Computed values

Within LAK on r2SCAN geometries, an In atom (neighbours O at 2.10, 2.12, 2.16, 2.20 and 2.25 Å; nearest metal Ga at 2.95 Å; 2.52 Å from the defect) at an O vacancy (charge +1; the missing O was bonded to 2 In and 1 Ga; nearest metals Ga at 1.9 Å, In at 1.9 Å, In at 2.5 Å, Zn at 3.2 Å and In at 3.5 Å) in underdense amorphous InGaZnO₄ of density 5.53 g/cm³ (remark: a learned potential made the glass; this form is never the stable one in HSE06) is found to have a s-projected atomic spin population (PAW sphere) of 0.001 electrons, an on-site p spin magnetisation within the PAW radius of -0.001 electrons and a d-orbital spin population in the atom's PAW sphere of 0.001 electrons.